Calculated properties

compound  symmetry  functional  magnetic moment [μB/atom]
Ni2Rh3  P21/m  r2SCAN  1.1
Ba31CaTi7SiN32  P1  HSEsol  0.0